monoclinic MnFe3B4 (No. 6) | revPBE (remark: doubtful: it includes the strain energy of another functional's geometry) | heat of formation: -0.37 eV/atom
hexagonal VSeS (No. 187) | LDA (remark: doubtful: it includes the strain energy of another functional's geometry) | heat of formation: -0.94 eV/atom